crystal & system & functional & remark & result \\
\hline
pristine Ru(0001) & surface Ru atom (bonded to H and 9 Ru; level with the adsorbate-free surface's top heavy atom; one of 4 alike) beside reacted H2 (split into 2 × H (on Ru)), coverage 0.99 per nm² & RPBE ΔSCF on r2SCAN+rVV10 geometries & other products may be lower & ruthenium 3d5/2 electron binding energy below the Fermi level after calibration against a single experimental peak 279.68 eV; E$_B$(Ru 3d5/2) − E$_B$(substrate Ru 3d5/2) -0.31 eV \\
bare RuAl(110) surface & surface Ru atom (bonded to H, 6 Al and 4 Ru; level with the adsorbate-free surface's top heavy atom; one of 2 alike) beside reacted SiH3 (split into SiH (on Ru) and 2 × H (on Ru)), coverage 1.00 per nm² & RPBE ΔSCF on r2SCAN+rVV10 geometries & its lab check passed, but had no case like this; its calibration, in a metal, may not carry over; other products may be lower & ruthenium 3d5/2 electron binding energy below the Fermi level after calibration against a single experimental peak 278.66 eV \\